{"compound": "a-Al2O3 with a surface OH coverage of 7.2 per nm²", "system": "reaction [C4H10O3P]* + Mo(cht)(CO)3 → [C4H10O3P]Mo(cht)(CO)2* + CO (Mo(cht)(CO)3 = tricarbonyl(cycloheptatriene)molybdenum) at a full inhibitor layer of butylphosphonic acid (bound by BuPO3H2 + OH* → PC4H10O3* + H2O; 5.4 per nm²), less one molecule per cell,, 1.11 nm² cell, gas at 10 Pa", "method": "transition-state theory on rev-vdW-DF2//r²SCAN+rVV10", "remark": "not checked against measurements; one patch of a glass that a learned potential made; the reference layer relaxed to a lower form; the separated products may be too high; the slab has a lower form; with estimated vibrations", "Ea for desorption of the gaseous product (Arrhenius, 250 °C) [eV]": 0.40, "250 °C desorption rate constant of the gaseous product, as log10(k/s⁻¹)": 12.0}
{"compound": "OH- and NH-terminated β-Si3N4(0001) (6.0 OH/nm², 6.0 NH/nm²)", "system": "reaction O-H* + HfCl4 → O-HfCl3* + HCl, 1.50 nm² cell, gas at 10 Pa", "method": "transition-state theory on ωB97M-V//r²SCAN+rVV10", "remark": "not checked against measurements; the slab has a lower form", "Ea for desorption of the gaseous product (Arrhenius, 250 °C) [eV]": 0.31, "250 °C desorption rate constant of the gaseous product, as log10(k/s⁻¹)": 11.7}
{"compound": "amorphous HfO2 with 6.7 OH per nm²", "system": "reaction OH* + EtOH → OEt* + H2O (EtOH = ethanol), 1.19 nm² cell, gas at 10 Pa", "method": "transition-state theory on rev-vdW-DF2//r²SCAN+rVV10", "remark": "not checked against measurements; one patch of a glass that a learned potential made", "Ea for desorption of the gaseous product (Arrhenius, 250 °C) [eV]": 0.71, "250 °C desorption rate constant of the gaseous product, as log10(k/s⁻¹)": 9.5}
{"compound": "W (110), bare", "system": "reaction [C4H10N]* + MoCl5 → Cl* + [C4H10N]MoCl4 at a full inhibitor layer of butylamine (bound by BuNH2 → C4H10N* + ½ H2; 6.1 per nm²), 1.48 nm² cell, gas at 10 Pa", "method": "transition-state theory on r²SCAN+rVV10", "remark": "not checked against measurements; each molecule is taken to wait as the bound ion; other bonds change too; with estimated vibrations", "Ea for desorption of the gaseous product (Arrhenius, 400 °C) [eV]": 1.12, "lg(A/s⁻¹), desorption of the gaseous product, T = 400 °C": 20.4, "400 °C desorption rate constant of the gaseous product, as log10(k/s⁻¹)": 12.1}
{"compound": "Ru (0001), bare", "system": "reaction [C2H2N3]H* + HfCp(NMe2)3 → [C2H2N3]Hf(C5H5)(NMe2)2* + HNMe2 (HfCp(NMe2)3 = (cyclopentadienyl)tris(dimethylamido)hafnium) at a full inhibitor layer of 1,2,4-triazole (bound by triazole → C2H3N3*; 3.8 per nm²), less one molecule per cell,, 1.57 nm² cell, gas at 10 Pa", "method": "transition-state theory on r²SCAN+rVV10", "remark": "not checked against measurements; the separated products may be too high; with estimated vibrations", "Ea for desorption of the gaseous product (Arrhenius, 250 °C) [eV]": 1.35, "lg(A/s⁻¹), desorption of the gaseous product, T = 250 °C": 19.0, "250 °C desorption rate constant of the gaseous product, as log10(k/s⁻¹)": 6.0}
{"compound": "a-TiO2 with a surface OH coverage of 4.1 per nm²", "system": "reaction Ru(tmm)(CO)3 → Ru(tmm)(CO)2* + CO (Ru(tmm)(CO)3 = tricarbonyl(trimethylenemethane)ruthenium) at a full inhibitor layer of pyridine (bound by pyridine + H* → C5H6N*; 1.4 per nm²), 1.46 nm² cell, gas at 10 Pa", "method": "transition-state theory on ωB97M-V//r²SCAN+rVV10", "remark": "not checked against measurements; one patch of a glass that a learned potential made; the reference layer relaxed to a lower form; the separated products may be too high; with estimated vibrations", "Ea for desorption of the gaseous product (Arrhenius, 250 °C) [eV]": 0.19, "250 °C desorption rate constant of the gaseous product, as log10(k/s⁻¹)": 12.5}
{"compound": "amorphous SiO2 with a methylated surface, used as a model of SiOCH, having 2.8 Si-CH3 and 1.4 OH per square nanometer", "system": "reaction [C4H11O3Si]* + Ru(tmm)(CO)3 → [C4H11O3Si]Ru(tmm)(CO)2* + CO (Ru(tmm)(CO)3 = tricarbonyl(trimethylenemethane)ruthenium) at a full inhibitor layer of butyltrihydroxysilane (bound by Si(nBu)(OH)3 → SiC4H11O3* + H*; 2.8 per nm²), 1.45 nm² cell, gas at 10 Pa", "method": "transition-state theory on r²SCAN+rVV10", "remark": "not checked against measurements; one patch of a glass that a learned potential made; the slab may have a lower form; with estimated vibrations", "Ea for desorption of the gaseous product (Arrhenius, 250 °C) [eV]": 0.11, "lg(A/s⁻¹), desorption of the gaseous product, T = 250 °C": 14.0, "250 °C desorption rate constant of the gaseous product, as log10(k/s⁻¹)": 13.0}
{"compound": "a-Ta2O5 with a surface OH coverage of 4.7 per nm²", "system": "reaction O-H* + HfCl4 → O-HfCl3* + HCl at a full inhibitor layer of acetylacetone (enol) (bound by Hacac + OH* → C5H7O2* + H2O; 3.1 per nm²), less one molecule per cell,, 1.27 nm² cell, gas at 10 Pa", "method": "transition-state theory on HSE06-D3(BJ)//r²SCAN+rVV10", "remark": "not checked against measurements; one patch of a glass that a learned potential made; the slab has a lower form; with estimated vibrations", "Ea for desorption of the gaseous product (Arrhenius, 250 °C) [eV]": 0.35, "250 °C desorption rate constant of the gaseous product, as log10(k/s⁻¹)": 12.1}
{"compound": "amorphous WO3 with 4.1 OH/nm² (model of the native oxide on W)", "system": "reaction O-H* + Hf(MeCp)2Me(OMe) → O-Hf(MeCp)2Me* + MeOH (Hf(MeCp)2Me(OMe) = methoxo(methyl)bis(methylcyclopentadienyl)hafnium), 1.46 nm² cell, gas at 10 Pa", "method": "transition-state theory on optB88-vdW//r²SCAN+rVV10", "remark": "not checked against measurements; an upper limit; one patch of a glass that a learned potential made", "Ea for desorption of the gaseous product (Arrhenius, 250 °C) [eV]": 0.48, "250 °C desorption rate constant of the gaseous product, as log10(k/s⁻¹)": 12.7}
{"compound": "Si0.5Ge0.5(100), with OH on each dimer's Si and H on its Ge, on alternate sides of the row", "system": "reaction OH* + BuSH → SBu* + H2O (BuSH = butanethiol), 1.22 nm² cell, gas at 10 Pa", "method": "transition-state theory on optB88-vdW//r²SCAN+rVV10", "remark": "not checked against measurements; one random arrangement of the alloy; with estimated vibrations", "Ea for desorption of the gaseous product (Arrhenius, 250 °C) [eV]": 0.42, "250 °C desorption rate constant of the gaseous product, as log10(k/s⁻¹)": 12.5}
{"compound": "bare Co(0001)", "system": "reaction [C2H3O2]* + Ru(tmm)(CO)3 → [C2H3O2]Ru(tmm)(CO)2* + CO (Ru(tmm)(CO)3 = tricarbonyl(trimethylenemethane)ruthenium) at a full inhibitor layer of acetic acid (bound by AcOH → C2H3O2* + ½ H2; 6.8 per nm²), 1.47 nm² cell, gas at 10 Pa", "method": "transition-state theory on rev-vdW-DF2//r²SCAN+rVV10", "remark": "not checked against measurements; the separated products may be too high; with estimated vibrations", "Ea for desorption of the gaseous product (Arrhenius, 250 °C) [eV]": 0.23, "250 °C desorption rate constant of the gaseous product, as log10(k/s⁻¹)": 12.4}
{"compound": "bare Cu(111)", "system": "reaction [C4H9O3P]H* + Hf(NEtMe)4 → [C4H9O3P]Hf(NEtMe)3* + HNEtMe (Hf(NEtMe)4 = tetrakis(ethylmethylamido)hafnium) at a full inhibitor layer of butylphosphonic acid (bound by BuPO3H2 → PC4H10O3* + ½ H2; 5.4 per nm²), less one molecule per cell,, 1.48 nm² cell, gas at 10 Pa", "method": "transition-state theory on optB88-vdW//r²SCAN+rVV10", "remark": "not checked against measurements; a chelated product may be lower; a product has no bond to the surface, and might desorb; the reference layer relaxed to a lower form; the separated products may be too high; with estimated vibrations", "Ea for desorption of the gaseous product (Arrhenius, 250 °C) [eV]": 1.00, "250 °C desorption rate constant of the gaseous product, as log10(k/s⁻¹)": 5.4}
{"compound": "a-InGaZnO4 with a surface OH coverage of 6.9 per nm²", "system": "reaction OH* + aniline → NHPh* + H2O, 1.16 nm² cell, gas at 10 Pa", "method": "transition-state theory on HSE06-D3(BJ)//r²SCAN+rVV10", "remark": "not checked against measurements; one patch of a glass that a learned potential made; other bonds change too; the slab has a lower form", "Ea for desorption of the gaseous product (Arrhenius, 250 °C) [eV]": 0.84, "250 °C desorption rate constant of the gaseous product, as log10(k/s⁻¹)": 9.0}